First-principles data

RuF3⁻ formation through loss of neutral OH in DEA to gaseous RuF3(OH) was studied in PBE0-D3(BJ)//ωB97X-D3(BJ) (remark: not checked against measurements; a ground state's spin is unsure), where its thermochemical threshold E_th(0 K) equals -0.06 eV.
the gas-phase dissociative electron attachment e⁻ + TeBr3 → TeBr2⁻ + Br was studied in B2GP-PLYP-D3(BJ)//ωB97X-D3(BJ) (remark: not checked against measurements), where its thermochemical threshold E_th(0 K) equals -1.60 eV.